DFT results

Calculations on the Al2Se3 analogue of monolayer α-In2Se3 (in a form with sixfold metals and the middle anion centred (AbCaB), on the polar form's lattice) with r2SCAN (remark: not checked against measurements) yield an energy relative to the polar form of 333.39 meV per 5-atom cell.

With r2SCAN, we obtain for 2D α-In2Se3-like AlGaS2Se with the bottom-to-top atomic sequence S-Al-Se-Ga-S (the polar form is the one with its fourfold metal below, in a form with sixfold metals and the middle anion off-centre, on the polar form's lattice) (remark: not checked against measurements) an energy relative to the polar form of -32.45 meV per 5-atom cell.

With PBEsol, we obtain for the In2S3 analogue of monolayer α-In2Se3 (at +4% biaxial strain, in a form with sixfold metals and the middle anion off-centre, on the polar form's lattice) (remark: not checked against measurements) an energy relative to the polar form of 81.47 meV per 5-atom cell.

Calculations on the Ga2Te3 analogue of monolayer α-In2Se3 (in a form with both metals fourfold, on its own relaxed lattice) with PBEsol (remark: not checked against measurements; the gap closes away from the polar form, so it's sensitive to the k-mesh; the polar form is unstable) yield an energy relative to the polar form of -50.32 meV per 5-atom cell.

Calculations on α-In2Se3-type GaInSe3 QL, atomic order Se-Ga-Se-In-Se (bottom first) (the polar form is the one with its fourfold metal below, in a form with the polarity reversed, on its own relaxed lattice) with r2SCAN (remark: not checked against measurements) yield an energy relative to the polar form of 459.86 meV per 5-atom cell.

With r2SCAN, we obtain for the Al2Te3 analogue of monolayer α-In2Se3 (in a form with both metals fourfold, on its own relaxed lattice) (remark: not checked against measurements) an energy relative to the polar form of 143.52 meV per 5-atom cell.

Calculations on 2D α-In2Se3-like GaInSSe2 with the bottom-to-top atomic sequence Se-Ga-S-In-Se (the polar form is the one with its fourfold metal below, in a form with sixfold metals and the middle anion centred (AbCaB), on the polar form's lattice) with r2SCAN+rVV10 (remark: not checked against measurements) yield an energy relative to the polar form of 712.54 meV per 5-atom cell.